monoclinic Hg3MgSe4 in Pm, monoclinic, lattice fixed to that of MgHg3S4 by PBEsol (remark: doubtful: the gap is so narrow that the bands may be inverted) => effective mass of electrons 0.07 m_e
hexagonal GaN6Sc5 in P-6m2, hexagonal by PBE => effective mass of electrons 0.54 m_e
Ba3HfTi2O9 in P4/mmm by LDA => effective mass of electrons 0.61 m_e
orthorhombic Cl2O2TiZn in Pmm2, orthorhombic by PBE+D3(BJ) (remark: doubtful) => effective mass of electrons 1.08 m_e
KLi3H8N4 in I-4 by PBEsol => effective mass of electrons 0.56 m_e
monoclinic ClKO3 by PBEsol => effective mass of electrons 1.94 m_e
monoclinic AgAlSSe in Cc, monoclinic, under biaxial strain of +1.5% in the (010) plane by PBE => effective mass of electrons 0.17 m_e
tetragonal AgH8Li3N4 in I-4, tetragonal, under biaxial strain of -3% in the (001) plane by revTPSS => effective mass of electrons 0.52 m_e